1. tetragonal ZrS (001) on C-type Dy₂O₃ (110): r2SCAN+rVV10 with HSE06 band edges (remark: this method failed a lab check: a barrier's change between two metals on one substrate; 4f levels left out) electron barrier height 1.38 eV, hole barrier height 4.12 eV
2. hexagonal MoP (101̄1) on rhombohedral RbPrSe₂ (101̄4): r2SCAN+rVV10 with HSE06 band edges (remark: this method failed a lab check: a barrier's change between two metals on one substrate; 4f levels left out) electron barrier height 0.68 eV, hole barrier height 1.84 eV
3. TiN (001) bonded to Zr-terminated orthorhombic perovskite-type SrZrO₃ (101): r2SCAN+rVV10 with HSE06 band edges electron barrier height 1.08 eV
4. InAs on GaSb(001) with Cu incorporated interstitially at the interface, 1.33×10¹⁴/cm²: HSE E_rel of an interstitial in the GaSb interior vs. the main interface site 0.14 eV, E(interstitial at interface) − E(main interface site) 0.00 eV, E_rel of an interstitial in the InAs interior vs. the main interface site 0.00 eV
5. Os (0001) bonded to orthorhombic perovskite-type LaScO₃ (001): r2SCAN+rVV10 metal–substrate distance 1.80 angstrom
6. tetragonal NbP (101)/orthorhombic BaAg₂ (011): r2SCAN+rVV10 work of separation per unit area 2.03 J/m^2, minimum atom–atom distance between film and substrate 2.50 angstrom, contact potential difference Φ(NbP) − Φ(BaAg₂) 3.26 eV
7. hexagonal NaO (101̄0) on a cubic LiI (100) substrate: r2SCAN+rVV10 with HSE06 band edges E_v(NaO) - E_v(LiI) -0.09 eV, E_c(NaO) - E_c(LiI) -1.08 eV
8. InAlP (In fraction 0.9375)–In₀.₅Ga₀.₅As₀.₈₇₅P₀.₁₂₅ heterointerface grown on InP(001): HSE06 with spin–orbit coupling E_c(In₀.₅Ga₀.₅As₀.₈₇₅P₀.₁₂₅) - E_c(In₀.₉₃₇₅Al₀.₀₆₂₅P) -0.312 eV, E_v(In₀.₉₃₇₅Al₀.₀₆₂₅P) - E_v(In₀.₅Ga₀.₅As₀.₈₇₅P₀.₁₂₅) -0.424 eV, theoretical band gap of In₀.₉₃₇₅Al₀.₀₆₂₅P 1.483 eV, theoretical band gap of In₀.₅Ga₀.₅As₀.₈₇₅P₀.₁₂₅ 0.747 eV
9. cubic FeS₂ (100)/cubic ZnS (100): r2SCAN+rVV10 work of separation per unit area 0.91 J/m^2, minimum atom–atom distance between film and substrate 2.38 angstrom, interface dipole (ID) 0.24 eV
10. LaCu₂/SiGe (110) contact: r2SCAN with HSE06 band edges (remark: this method failed its lab check) electron barrier height 0.66 eV, hole barrier height 0.37 eV
11. cubic CaF₂ (110)/palmierite-type Sr₃V₂O₈ (011̄2): r2SCAN+rVV10 work of separation per unit area 1.09 J/m^2, minimum atom–atom distance between film and substrate 2.22 angstrom, interface dipole (ID) -0.76 eV
12. Pnma SrCaSn(100) on F-43m BeS(110): r2SCAN+rVV10 work of separation per unit area 0.64 J/m^2, minimum atom–atom distance between film and substrate 2.66 angstrom, interface dipole (ID) -1.68 eV